La4Ag2AuGa [R-3m] by r2SCAN => enthalpy of formation -0.51 eV/atom